Computed values

Formula	Symmetry	System	Method	Remark	Result
Sr3Lu4O9	R3	-	DFT-r2SCAN	-	n_o 1.922; n (E ∥ c) 1.951
Ba3Lu4O9	No. 146	p-type conduction	r2SCAN with spin–orbit coupling	The holes are so heavy that they may hop rather than move in bands, which the calculation assumes	Seebeck coefficient S at T = 600 K and doping concentration 1e+18 cm⁻³ 799 uV/K; Seebeck coefficient S at T = 600 K and doping concentration 1e+19 cm⁻³ 600 uV/K; Seebeck coefficient S at T = 600 K and doping concentration 1e+20 cm⁻³ 402 uV/K; Seebeck coefficient S at T = 600 K and doping concentration 1e+21 cm⁻³ 207 uV/K